Calculated properties

[r2SCAN] titanium (No. 194), Ni in solid solution (remark: this method missed its lab check): equilibrium interstitial diffusion activation energy Q, measured from its lowest-energy site = 1.22 eV
[r2SCAN] VN (P-6m2), dissolved Pd, rich limits set by the pure elements or spontaneous vacancies, ignoring other compounds (remark: not checked against measurements): equilibrium activation energy for diffusion by the interstitial mechanism, relative to its most stable site (V-rich limit) = 8.69 eV, equilibrium activation energy for diffusion by the interstitial mechanism, relative to its most stable site (N-rich limit) = 11.40 eV
[RPBE on r²SCAN geometries] NbN (P-6m2), dissolved Ta, rich limits set by the pure elements or spontaneous vacancies, ignoring other compounds (remark: not checked against measurements; the whole cell distorts, so it may depend on the cell's size; this route is in doubt): equilibrium activation energy for diffusion by the interstitial mechanism, relative to its most stable site (Nb-rich limit) = 13.51 eV, equilibrium activation energy for diffusion by the interstitial mechanism, relative to its most stable site (N-rich limit) = 15.42 eV
[RPBE on r²SCAN geometries] IrO2 (P42/mnm), dissolved Sn, rich limits set by the pure elements or spontaneous vacancies, ignoring other compounds (remark: not checked against measurements): equilibrium activation energy for diffusion by the interstitial mechanism, relative to its most stable site (Ir-rich limit) = 7.14 eV, equilibrium activation energy for diffusion by the interstitial mechanism, relative to its most stable site (O-rich limit) = 8.96 eV
[optB86b-vdW on r²SCAN geometries] hafnium nitride (No. 225), Mg in solid solution, element-rich limits at μi = μi(pure element) or where a vacancy formation energy reaches zero, other compounds neglected (remark: not checked against measurements): equilibrium activation energy for diffusion by the interstitial mechanism, relative to its most stable site (Hf-rich limit) = 10.79 eV, equilibrium activation energy for diffusion by the interstitial mechanism, relative to its most stable site (N-rich limit) = 12.45 eV
[PBEsol on r²SCAN geometries] tantalum hemicarbide (No. 164), Mg in solid solution, element-rich limits at μi = μi(pure element) or where a vacancy formation energy reaches zero, other compounds neglected (remark: not checked against measurements): equilibrium activation energy for diffusion by the interstitial mechanism, relative to its most stable site (Ta-rich limit) = 7.63 eV, equilibrium activation energy for diffusion by the interstitial mechanism, relative to its most stable site (C-rich limit) = 8.63 eV
[PBEsol on r²SCAN geometries] NbSi2 (P6222), dissolved Mo, rich limits set by the pure elements or spontaneous vacancies, ignoring other compounds (remark: not checked against measurements): equilibrium activation energy for diffusion by the interstitial mechanism, relative to its most stable site (Nb-rich limit) = 5.19 eV, equilibrium activation energy for diffusion by the interstitial mechanism, relative to its most stable site (Si-rich limit) = 7.16 eV
[optB86b-vdW on r²SCAN geometries] tungsten carbide (No. 187), V in solid solution, element-rich limits at μi = μi(pure element) or where a vacancy formation energy reaches zero, other compounds neglected (remark: not checked against measurements): equilibrium activation energy for diffusion by the interstitial mechanism, relative to its most stable site (W-rich limit) = 10.32 eV, equilibrium activation energy for diffusion by the interstitial mechanism, relative to its most stable site (C-rich limit) = 10.81 eV
[r2SCAN] hafnium carbide (No. 225), Al in solid solution, element-rich limits at μi = μi(pure element) or where a vacancy formation energy reaches zero, other compounds neglected (remark: not checked against measurements): equilibrium activation energy for diffusion by the interstitial mechanism, relative to its most stable site (Hf-rich limit) = 5.23 eV, equilibrium activation energy for diffusion by the interstitial mechanism, relative to its most stable site (C-rich limit) = 6.68 eV
[RPBE on r²SCAN geometries] titanium monosilicide (No. 62), Au in solid solution, element-rich limits at μi = μi(pure element) or where a vacancy formation energy reaches zero, other compounds neglected (remark: not checked against measurements): equilibrium activation energy for diffusion by the interstitial mechanism, relative to its most stable site (Ti-rich limit) = 6.10 eV, equilibrium activation energy for diffusion by the interstitial mechanism, relative to its most stable site (Si-rich limit) = 4.62 eV
[optB86b-vdW on r²SCAN geometries] zirconium disilicide (No. 63), Ti in solid solution, element-rich limits at μi = μi(pure element) or where a vacancy formation energy reaches zero, other compounds neglected (remark: not checked against measurements): equilibrium activation energy for diffusion by the interstitial mechanism, relative to its most stable site (Zr-rich limit) = 3.91 eV, equilibrium activation energy for diffusion by the interstitial mechanism, relative to its most stable site (Si-rich limit) = 4.99 eV